First-principles data

With r²SCAN+rVV10, we obtain for the neutral V_Mn defect in Cl3 H1 Mn1 (No. 2) (30-atom supercell) (remark: not the ground state) a mean outward shift of the defect site's first shell of neighbours of 0.103 Å and a largest shift of a host atom of 1.147 Å.
With rMS-RPBEl, we obtain for a (1 0 1)-oriented Bi1 O2 Zr2 surface (No. 139) (7.1-Å-thick slab) (remark: doubtful: the gap is so narrow that the bands may be crossed or inverted) a calculated band gap of 0.08 eV.
With HSE06+D3, we obtain for Mo3 Se4 Te4 W1 (No. 8) a calculated band gap of 1.24 eV.
With PBEsol, we obtain for a (0 0 1)-oriented Nb6 Pd1 Ta5 surface (No. 71) (6.9-Å-thick slab) a surface energy of 2.80 J/m2.
With r2SCAN, we obtain for a freestanding sheet of H1 Se2 Y1 a lattice constant a of 4.176 Å, a lattice constant b of 5.635 Å and a height between the outermost atoms of 6.718 Å.
With HSE12s, we obtain for a (110) surface slab of Bi1 Ta1 Ti2 (approx. thickness 12 Å, Sb instead of the outermost Bi) a work function of 4.27 eV.
Calculations on tetragonal MnRh2Sb with r²SCAN+rVV10 (remark: doubtful: it includes the strain energy of another functional's geometry) yield a formation energy of -0.53 eV/atom.
Calculations on a freestanding sheet of Mo1 S3 Se1 V1 (No. 6) (layer count 2) with HSE06+D3(BJ) (remark: doubtful) yield a work function of 5.76 eV.
Calculations on In2 Sr2 Zn1 (No. 12) with HSE06 yield a density of states within about 0.4 eV of the Fermi level of 0.554 states/eV per atom.
Calculations on a (110) surface slab of Ge1 Ni1 Ti1 (slab thickness of about 8 Å, surface indexed in the ordered cell) with r2SCAN yield an ionization energy of 4.22 eV.
With HISS, we obtain for a (1 0 0)-oriented Pb2 S3 Sn2 Te1 surface (No. 2) (6.9-Å-thick slab) (remark: doubtful: the cells may differ in a second way, such as a distortion that only some of them made, so their differences needn't come from the stated change) an ionization energy of 5.09 eV.
Calculations on As2 Ga3 In1 P2 (No. 8) with MACE-MPA-0+D3(BJ) (machine-learned potential) yield a formation energy of -0.29 eV/atom.
With r²SCAN+rVV10, we obtain for Bi2 Se3 (No. 11) (remark: doubtful: it includes the strain energy of another functional's geometry) a formation energy of -0.42 eV/atom. When Bi2 Se3 (R-3m) is measured, the formation enthalpy is -140.2 kJ/mol (298 K).
With r2SCAN, we obtain for the neutral V_Rh defect in Fe1 Ni2 Rh1 (No. 139) (relative to the pure elements, supercell of 36 atoms) a formation energy of 1.89 eV.
Calculations on a (0 1 0)-oriented Cd1 Mg1 Te2 surface (No. 8) (11.4-Å-thick slab) with HLE16 yield a calculated band gap of 2.69 eV.
Calculations on Au1 Mg1 Sb1 (No. 119) (with -2% equibiaxial strain applied parallel to (001)) with WC yield a density of states within about 0.4 eV of the Fermi level of 0.161 states/eV per atom.